| formula | space group | system | functional | average O–Si bond length over 2 bonds to the defect O [angstrom] |
|---|---|---|---|---|
| 4H-carborundum | P6_3mc, #186 | O in an interstitial position next to Cl incorporated on the C sublattice, 4H, q = 0, Cs symmetry | HSE06 at r2SCAN's lattice | 1.688 |